HSE06+D3 run on TaSe2H in R3m, sheet, 2 layers finished: height between the outermost atoms = 10.27 Å, mean spacing of the layers = 6.789 Å
r²SCAN run on Sr2PdCu4Sb3 in P-4m2, neutral Pd-on-Cu antisite (site 2 of 3), 30-atom cell finished: density of states within about 0.4 eV of the Fermi level = 0.312 states/eV per atom
LAK run on HfPtSi2 in Pmn2_1 finished: density of states within about 0.4 eV of the Fermi level = 0.313 states/eV per atom
GGA-PBEsol run on Mg14InBi in P4/mmm, neutral Mg interstitial, 32-atom cell finished: density of states within about 0.4 eV of the Fermi level = 0.413 states/eV per atom
HSE06+BSE run on Ca6HfO8 in Fm-3m finished: refractive index at 589 nm with excitons = 1.956
HSE run on Ge5Si in C2, substitutional In on the Ge site (site 4 of 6), 1 in 40 finished: theoretical widest gap near the Fermi level = 0.802 eV, theoretical gap between filled and empty levels = 0.000 eV
r2SCAN+D3(BJ)-ATM run on RbLiAg2Br4 in I222, substitutional Zn on the Ag site, 1 in 8 finished: net spin moment of the cell = 1 μB, largest spin moment on one atom = 0.223 μB
GGA-PBEsol run on LiFeN in Pmn2_1, (100)-oriented surface, 4.3 Å film (remark: doubtful) finished: surface energy = 1.88 J/m²
HSE12 run on TiSnS2Se2 in P3m1, P substituting for Se (site 3 of 4), 1 in 16 (remark: doubtful) finished: net spin moment of the cell = 1 μB, largest spin moment on one atom = 0.205 μB
GGA-PBEsol run on BiInF6 in R-3 finished: elastic constant C13 = 8.40 GPa, elastic constant C33 = 35.13 GPa, elastic constant C44 = 20.21 GPa, longitudinal speed of sound in a polycrystal = 2.252 km/s, transverse speed of sound in a polycrystal = 1.605 km/s, elastic Debye temperature = 195.9 K
GGA-PBEsol run on Sc8TaSbS4 in Amm2 finished: volume = 19.8 Å³ per atom
AM05 run on L12 Pt3In in Pm-3m, Ta substituting for In, 1 in 8 (remark: doubtful: it includes the strain energy of another functional's geometry) finished: substitution energy = -2.34 eV